Calculated properties

harmonic transition-state theory on r2SCAN+rVV10//rev-vdW-DF2 run on loss of one H atom from adsorbed CH3CHCHC to the Ru(10-15) surface, leaving CH3CCHC* and H* (remark: the same calculation in rev-vdW-DF2 missed its lab check on barriers) finished: log10 k_fwd (s⁻¹) at 200 °C = 11.5, log10 k_fwd (s⁻¹) at 300 °C = 11.8, log10 k_fwd (s⁻¹) at 400 °C = 12.0, base-10 logarithm of the per-site reverse rate constant in s⁻¹ at 300 °C and unit coverages = 6.8